| crystal | system | method | remark | arithmetic mean of the Voigt and Reuss bulk moduli [GPa] | Hill average of the shear modulus, μH [GPa] |
|---|---|---|---|---|---|
| Al,Gd-codoped m-ZrO2 (P21/c), 3.12% Al and 3.12% Gd per cation site, compensating V_O on 1.56% of O sites | stress-free, one quasi-random Zr30AlGdO63 cell | r²SCAN+rVV10 | not checked against measurements | 174 | 92 |
| ZrO2:Sm (Pca2₁, 18.8% cation-site substitution, 4.69% of O sites vacant for charge balance) | stress-free, one quasi-random Zr26Sm6O61 cell | r2SCAN | not checked against measurements; the polar phase is strongly distorted | 184 | 78 |
| orthorhombic Pca2_1 ZrO2 with Al and Ge on 6.25% and 3.12% of the cation sites and compensating V_O on 1.56% of the O sites | stress-free, one quasi-random Zr29Al2GeO63 cell | HSE06 | not checked against measurements; the polar phase is strongly distorted | 185 | 76 |
| Hf0.5Zr0.5O2:Cr (Pca2₁, 18.8% cation-site substitution, 4.69% of O sites vacant for charge balance) | stress-free, one quasi-random Hf13Zr13Cr6O61 cell | HSE06 | not checked against measurements; uncertain, as one strain is very soft | 142 | 74 |
| polar orthorhombic (Pca21) HfO2 with B on 6.25% of the cation sites and compensating vacancies on 1.56% of the O sites | stress-free, one quasi-random Hf30B2O63 cell | r2SCAN | not checked against measurements | 197 | 98 |
| orthorhombic Pca2_1 ZrO2 with Al and Si on 12.5% and 6.25% of the cation sites and compensating V_O on 3.12% of the O sites | stress-free, one quasi-random Zr26Al4Si2O62 cell | PBEsol | not checked against measurements; the polar phase is strongly distorted; uncertain, as one strain is very soft | 159 | 57 |
| monoclinic (P21/c) ZrO2 with Er on 18.8% of the cation sites and compensating vacancies on 4.69% of the O sites | stress-free, one quasi-random Zr26Er6O61 cell | r²SCAN+rVV10 | not checked against measurements | 173 | 82 |
| orthorhombic Pca2_1 Hf0.5Zr0.5O2 with La and Ga on 3.12% and 3.12% of the cation sites and compensating V_O on 1.56% of the O sites | stress-free, one quasi-random Hf15Zr15LaGaO63 cell | PBEsol | not checked against measurements | 192 | 99 |
| Hf0.5Zr0.5O2:Bi (Pca2₁, 12.5% cation-site substitution, 3.12% of O sites vacant for charge balance) | stress-free, one quasi-random Hf14Zr14Bi4O62 cell | PBEsol | not checked against measurements | 165 | 76 |
| orthorhombic Pca2_1 HfO2 with Y and Sc on 3.12% and 3.12% of the cation sites and compensating V_O on 1.56% of the O sites | stress-free, one quasi-random Hf30YScO63 cell | r²SCAN+rVV10 | not checked against measurements | 223 | 112 |
| polar orthorhombic ZrO2 (space group 29) with a cation-site Ge fraction of 3.12% | stress-free, one quasi-random Zr31GeO64 cell | LDA | not checked against measurements | 218 | 105 |
| Hf0.5Zr0.5O2:(Al,W) in the polar Pca2₁ phase, on 6.25% and 3.12% of cation sites respectively | stress-free, one quasi-random Zr15Hf14Al2WO64 cell | r²SCAN+rVV10 | not checked against measurements; uncertain, as one strain is very soft | 191 | 103 |
| polar orthorhombic (Pca21) HfO2 with Lu on 6.25% of the cation sites and Ta on 6.25% of the cation sites | stress-free, one quasi-random Hf28Lu2Ta2O64 cell | HSE06 | not checked against measurements | 215 | 116 |
| polar orthorhombic Hf0.5Zr0.5O2 (space group 29) with a cation-site Ce fraction of 25% | stress-free, one quasi-random Hf12Zr12Ce8O64 cell | HSE06 | not checked against measurements; the polar phase is strongly distorted | 206 | 92 |
| HfO2:Er (Pca2₁, 18.8% cation-site substitution, 4.69% of O sites vacant for charge balance) | stress-free, one quasi-random Hf26Er6O61 cell | r²SCAN+rVV10 | not checked against measurements; the polar phase is strongly distorted | 214 | 92 |
| ZrO2:(Al,V) in the polar Pca2₁ phase, on 9.38% and 9.38% of cation sites respectively | stress-free, one quasi-random Zr26Al3V3O64 cell | r2SCAN | not checked against measurements; the polar phase is strongly distorted; uncertain, as one strain is very soft | 113 | 45 |